DFT results

## pair of neutral C and Pb atoms in vacuum, sign convention: + for a positive Pb end, state: lowest found
scalar-relativistic r2SCAN results
dipole moment (1.8 Å apart): 2.28 D
dipole moment (2 Å apart): 2.68 D

## gaseous AlH(NMe3), name: hydrido(trimethylamine)aluminium
ωB97M-V without VV10//ωB97X-D3(BJ) results
dipole moment: 4.85 D

## an isolated pair of neutral Ca and Nb atoms, lowest electronic state found, positive if the Nb end is positive
scalar-relativistic r2SCAN results
dipole moment (1.2 Å apart): 0.53 D
dipole moment (1.3 Å apart): 0.19 D
dipole moment (1.4 Å apart): -0.53 D
dipole moment (1.5 Å apart): -1.07 D
dipole moment (1.6 Å apart): -1.54 D
dipole moment (1.8 Å apart): -3.75 D

## gaseous Co(CO)2(NO)(NCMe), NCMe: acetonitrile
PBE0-D3(BJ) results
dipole moment: 7.27 D
HOMO energy: -5.78 eV
calculated HOMO-LUMO gap: 4.69 eV
zero-point energy: 185.8 kJ/mol
standard entropy at 298 K: 466 J/(mol K)
harmonic wavenumber of the strongest infrared band: 2097 cm-1